Computed values

## WGe2 (space group I4/mmm), +2.4% biaxial strain in the (110) plane
PBEsol results
density of states within about 0.2 eV of the Fermi level: 0.327 states/eV per atom
mean Fermi velocity: 4.672 10⁵ m/s
energy relative to the unstrained cell: 23.26 meV/atom
mean in-plane stress, positive in tension: 9.858 GPa

## TaCo2 (space group Fd-3m), -0.75% biaxial strain in the (001) plane
EAM (force field) results
energy relative to the unstrained cell: 1.137 meV/atom
mean in-plane stress, positive in tension: -1.881 GPa

## K2Al3 (space group I4/mmm)
r²SCAN results
density: 1.754 g/cm³
mean distance to the nearest neighbour: 2.983 Å
lattice constant a: 6.306 Å
lattice constant c: 15.16 Å
mean distance from the Al site to its first shell of neighbours: 2.690 Å

## 4H hexagonal Ag, +3% shear strain between [1-100] and [11-20]
PET-OMat-S (machine-learned potential) results
energy relative to the unstrained cell: 1.185 meV/atom
shear stress: 0.632 GPa

## Zr5Tl (space group Cmmm), +0.8% biaxial strain in the (010) plane
r²SCAN results
longest distance from Zr to its first shell of neighbours: 3.218 Å
strain normal to the (010) plane: -1.064 %

## Cu2CrSe4 (space group C2)
r²SCAN+rVV10 results
remark: doubtful: it includes the strain energy of another functional's geometry
energy relative to the I-42m order: 63.82 meV/atom

## Ca3ZnO (space group Pm-3m)
HISS results
bulk modulus: 50 GPa

## CaRhPtSi2 (space group I-4m2)
SevenNet-l3i5 (machine-learned potential) results
bulk modulus: 121 GPa